First-principles data

[optB88-vdW//r2SCAN+rVV10] a-HfO₂ (6.7 OH/nm²), reaction O-H* + SiH3(nBu) → O-SiH2(nBu)* + H2 (SiH3(nBu) = butylsilane), 1.19 nm² surface unit cell (remark: r2SCAN+rVV10 missed its lab check on barriers; a lower path may exist; one patch of a glass that a learned potential made): E_TS − E_IS, with the adsorbed state as initial state (IS) = 1.40 eV, transition-state energy relative to the separated reactants = 0.43 eV
[transition-state theory on optB88-vdW//r2SCAN+rVV10] TiN(111), with a full layer of O in the places of the next N, and H on one O in three, reaction C5H13O3Si* + H2O → C5H14O3Si + OH* at a full inhibitor layer of trimethoxy(propyl)silane (bound by Si(nPr)(OMe)3 + H* → SiC5H13O2* + CH4O; 1.8 per nm²), 1.62 nm² cell, gas at 10 Pa (remark: r2SCAN+rVV10 missed its lab check on layers' densities and losses; a higher saddle may lie on the way): Arrhenius activation energy for reaction from the adsorbed state (250 °C) = 2.48 eV, log10 of the surface reaction rate constant relative to the adsorbed state, k in s⁻¹, T = 250 °C = -11.6, base-10 logarithm of the reverse rate coefficient in s⁻¹ at 250 °C = -9.4, base-10 logarithm of the reactive sticking coefficient, 250 °C = -21.2